| Crystal | Symmetry | Method | Magnetic moment per atom [Bohr magnetons per atom] |
|---|---|---|---|
| Rb7GaP8O24 | P1, No. 1 | r2SCAN+rVV10 | 0.00 |